Simulation summary

At the DFT-LDA level, Ru2BaAsP (space group No. 107) shows a formation energy of -0.83 eV per atom.

According to SCAN, Cu2AgTi (space group No. 139) (in the unit cell of TiRhCu2) has a density of states within about 0.2 eV of the Fermi level of 0.677 states/eV per atom and a mean Fermi velocity of 2.933 10⁵ m/s.